According to rev-vdW-DF2, the splitting of adsorbed SiHCl3 into adsorbed SiHCl2 and one chlorine adatom on Si-terminated CoSi2(111) with silicon predeposited at an areal density of 16.1 atoms/nm² (A = 1.12 nm²) has a Cl-Si distance in the transition state (breaking bond) of 2.26 Å, a magnitude of the transition state's imaginary frequency (rigid slab) of 64 cm-1, a net Bader charge on the adsorbate in the transition state of -0.48 e and a zero-point correction to the forward barrier of -0.03 eV.